DFT results

| Formula | Space group | Case | Method | Result |
|---|---|---|---|---|
| trigonal Ag4PtAu | P-3m1, no. 164 | 2/2 superlattice | DFT (r2SCAN) | DOS within ~0.4 eV of E_F 0.299 states/eV per atom |
| tetragonal Pb2SeS | P4/mmm, no. 123 | 1/1 superlattice | DFT (r2SCAN) | polycrystalline shear modulus in the Voigt-Reuss-Hill approximation 30.70 GPa; Young's modulus (Voigt–Reuss–Hill average) 77.53 GPa; ν_VRH 0.263; v_L (polycrystal) 3.505 km/s; v_t (polycrystal) 1.989 km/s; θ_D from elastic constants 216.5 K |